DFT results

Calculations on FeBiBr4 in P4/nnc with r2SCAN yield a net spin moment of 0.0 μB per atom.
Calculations on Bi2NiPr in P4/nmm with r2SCAN (remark: 4f moments left out) yield a net spin moment of 0.0 μB per atom.
Calculations on MgTaON in P63mc with r2SCAN yield a net spin moment of 0.0 μB per atom.
With r2SCAN+rVV10, we obtain for Y4PtTe5 in C2/m a net spin moment of 0.0 μB per atom.
With HSE06, we obtain for ReTa2IrBi12O28 in P1 a net spin moment of 0.0 μB per atom.
With PBEsol, we obtain for SnZnLaO in P4/nmm a net spin moment of 0.0 μB per atom.
Calculations on MoMn3CoN5 in P6_3mc with r2SCAN yield a net spin moment of 0.0 μB per atom.
Calculations on ZrHf2InRb3CsSbO12 in P1 with r2SCAN yield a net spin moment of 0.0 μB per atom.